Simulation summary

trigonal FeGa2S4, two-dimensional (2D) nanosheet, 1-layer slab; rev-vdW-DF2; density of states within about 0.2 eV of the Fermi level: 0.607 states/eV per atom; spin polarisation near the Fermi level: -47.64 %; largest spin moment on one atom: 3.228 μB